Calculated properties

Within r²SCAN, CaSiF6·2H2O in P21/c is found to have a bulk/shear modulus ratio of 1.92, a longitudinal acoustic velocity of 5.27 km/s, a speed of sound (transverse waves) of 2.92 km/s, an average sound velocity of 3.25 km/s, a Debye temperature (Θ_D) of 456 K and a κ_ph,min of 1.4 W m⁻¹ K⁻¹.

Within r2SCAN+U, Ce(HCO₂)₃ in R3m is found to have a bulk/shear modulus ratio of 2.65, a longitudinal acoustic velocity of 5.91 km/s, a speed of sound (transverse waves) of 2.96 km/s, an average sound velocity of 3.32 km/s, a Debye temperature (Θ_D) of 453 K and a κ_ph,min of 1.4 W m⁻¹ K⁻¹.

Within r2SCAN+rVV10, churchite-(Y) (YPO₄·2H₂O) is found to have a bulk/shear modulus ratio of 2.63, a longitudinal acoustic velocity of 6.21 km/s, a speed of sound (transverse waves) of 3.12 km/s, an average sound velocity of 3.50 km/s, a Debye temperature (Θ_D) of 492 K and a κ_ph,min of 1.5 W m⁻¹ K⁻¹.

CoF₆Pt in R-3 was studied in r2SCAN+U, where its bulk/shear modulus ratio equals 1.57, its longitudinal acoustic velocity equals 3.55 km/s, its speed of sound (transverse waves) equals 2.08 km/s, its average sound velocity equals 2.31 km/s, its Debye temperature (Θ_D) equals 297 K and its κ_ph,min equals 0.80 W m⁻¹ K⁻¹.